Simulation summary

bare W(110), MoCl5 adsorbed on a full inhibitor layer of benzenethiol (bound by PhSH → C6H5S* + ½ H2; 2.0 per nm²), 1.48 nm² cell, gas at 10 Pa
functional: transition-state theory on r²SCAN+rVV10
remark: not checked against measurements; the inhibitors move aside, over an unknown barrier; with estimated vibrations
log10 of the equilibrium fractional coverage by the intact molecule, ignoring reactions (400 °C): 0.0

Ge(100)-(2×1), with one H on each dimer atom, RuO4 adsorbed, 1.28 nm² cell, gas at 10 Pa
functional: transition-state theory on rev-vdW-DF2//r²SCAN+rVV10
remark: not checked against measurements; an electron probably moves on adsorption
log10 of the equilibrium fractional coverage by the intact molecule, ignoring reactions (250 °C): -7.1

amorphous HfO$_2$ surface bearing 6.7 OH groups per nm², (cyclopentadienyl)tris(dimethylamido)hafnium adsorbed on a full inhibitor layer of 1-hexyne (bound by BuCCH + OH* → C6H9* + H2O; 5.0 per nm²), less one molecule per cell,, A = 1.19 nm², P = 10 Pa
functional: transition-state theory on optB88-vdW//r²SCAN+rVV10
remark: not checked against measurements; one patch of a glass that a learned potential made; with estimated vibrations
log10 of the equilibrium fractional coverage by the intact molecule, ignoring reactions (250 °C): -5.1

β-Si3N4(0001) with 6.0 OH and 6.0 NH per nm², carrying the product of O-H* + Ru(acac)2(CO)2 → O-Ru(acac)(CO)2* + Hacac, H2 adsorbed, A = 1.50 nm², P = 10 Pa
functional: transition-state theory on rev-vdW-DF2//r²SCAN+rVV10
remark: not checked against measurements; the precursor's own reaction is doubtful; the slab has a lower form
log10 of the equilibrium fractional coverage by the intact molecule, ignoring reactions (250 °C): -8.2

bare TiN(100), RuO4 adsorbed on a full inhibitor layer of methanesulfonic acid (bound by MeSO3H → CH3SO3* + ½ H2; 5.6 per nm²), less one molecule per cell,, 1.78 nm² cell, gas at 10 Pa
functional: transition-state theory on r²SCAN+rVV10
remark: not checked against measurements; with estimated vibrations
log10 of the equilibrium fractional coverage by the intact molecule, ignoring reactions (250 °C): 0.0

bare (0001) face of ruthenium, (cyclopentadienyl)tris(dimethylamido)hafnium adsorbed on a full inhibitor layer of butyl(dimethylamino)dimethylsilane (bound by SiMe2(nBu)(NMe2) → SiC8H20N* + ½ H2; 1.9 per nm²), A = 1.57 nm², P = 10 Pa
functional: transition-state theory on r²SCAN+rVV10
remark: not checked against measurements; with estimated vibrations
log10 of the equilibrium fractional coverage by the intact molecule, ignoring reactions (250 °C): -8.6

uncovered cubic TaN(100) in a distorted form, bis(dimethylamino)dimethylsilane adsorbed, A = 1.54 nm², P = 10 Pa
functional: transition-state theory on rev-vdW-DF2//r²SCAN+rVV10
remark: not checked against measurements; a structure isn't fully relaxed; its electronic state is in doubt; the ideal slab's distortion is peculiar to this cell
log10 of the equilibrium fractional coverage by the intact molecule, ignoring reactions (250 °C): 0.0

Si0.5Ge0.5(100)-(2×1), with one H on each dimer atom, SiCl4 adsorbed, 1.22 nm² cell, gas at 10 Pa
functional: transition-state theory on ωB97M-V//r²SCAN+rVV10
remark: not checked against measurements; one random arrangement of the alloy
log10 of the equilibrium fractional coverage by the intact molecule, ignoring reactions (250 °C): -8.3

bare TiC(100) surface, tricarbonyl(trimethylenemethane)ruthenium adsorbed, A = 1.21 nm², P = 10 Pa
functional: transition-state theory on optB88-vdW//r²SCAN+rVV10
remark: not checked against measurements; a lower, reacted state exists
log10 of the equilibrium fractional coverage by the intact molecule, ignoring reactions (250 °C): -2.6

amorphous Si2N2O with 1.7 NH2, 3.4 OH and 3.4 NH per nm², tetrakis(dimethylamido)hafnium adsorbed on a full inhibitor layer of (dimethylamino)trimethylsilane (bound by SiMe3(NMe2) + H* → SiC3H9* + C2H7N; 2.5 per nm²), less one molecule per cell,, 1.18 nm² cell, gas at 10 Pa
functional: transition-state theory on HSE06-D3(BJ)//r²SCAN+rVV10
remark: not checked against measurements; one patch of a glass that a learned potential made; the slab has a lower form; with estimated vibrations
log10 of the equilibrium fractional coverage by the intact molecule, ignoring reactions (250 °C): -7.2

Ru(0001) surface covered by disordered RuO$_2$ with 3.8 OH/nm² (Ru native-oxide model), tetrakis(dimethylamido)hafnium adsorbed on a full inhibitor layer of butanethiol (bound by BuSH + OH* → C4H9S* + H2O; 3.8 per nm²), A = 1.57 nm², P = 10 Pa
functional: transition-state theory on r²SCAN+rVV10
remark: not checked against measurements; its electronic state is in doubt; one patch of a glass that a learned potential made; with estimated vibrations
log10 of the equilibrium fractional coverage by the intact molecule, ignoring reactions (250 °C): -5.0

Co(0001) surface with a full monolayer of hydrogen adsorbed at fcc sites, bis(ethylcyclopentadienyl)ruthenium adsorbed, A = 0.84 nm², P = 10 Pa
functional: transition-state theory on rev-vdW-DF2//r²SCAN+rVV10
remark: not checked against measurements; another reaction may be faster; crowded by its periodic images
log10 of the equilibrium fractional coverage by the intact molecule, ignoring reactions (250 °C): -5.2

bare (111) face of platinum, HfCl4 adsorbed on a full inhibitor layer of aniline (bound by aniline → aniline*; 1.8 per nm²), A = 1.67 nm², P = 10 Pa
functional: transition-state theory on rev-vdW-DF2//r²SCAN+rVV10
remark: not checked against measurements; it binds more strongly between the inhibitors; rates may be too high at low temperature; with estimated vibrations
log10 of the equilibrium fractional coverage by the intact molecule, ignoring reactions (250 °C): -2.9

hexagonal-phase La$_2$O$_3$(0001) hydroxylated to 10.0 OH groups/nm², tetrakis(dimethylamido)hafnium adsorbed, A = 1.20 nm², P = 10 Pa
functional: transition-state theory on ωB97M-V//r²SCAN+rVV10
remark: not checked against measurements; includes a rearrangement of the surface; the slab has a lower form; the surface has many forms, and lower ones may exist
log10 of the equilibrium fractional coverage by the intact molecule, ignoring reactions (250 °C): -0.9

hydroxylated monoclinic ZrO$_2$(-111) with 4.5 bridging OH nm⁻², tricarbonyl(cycloheptatriene)molybdenum adsorbed, A = 1.33 nm², P = 10 Pa
functional: transition-state theory on r²SCAN+rVV10
remark: not checked against measurements; a lower, reacted state exists; includes a rearrangement of the surface
log10 of the equilibrium fractional coverage by the intact molecule, ignoring reactions (250 °C): -4.6

amorphous Al2O3 with 7.2 OH per nm², H2O adsorbed on a full inhibitor layer of acetylacetone (enol) (bound by Hacac + OH* → C5H7O2* + H2O; 3.6 per nm²), 1.11 nm² cell, gas at 10 Pa
functional: transition-state theory on optB88-vdW//r²SCAN+rVV10
remark: r2SCAN+rVV10 missed its lab check on layers' densities and losses; one patch of a glass that a learned potential made; the slab has a lower form
log10 of the equilibrium fractional coverage by the intact molecule, ignoring reactions (250 °C): -4.0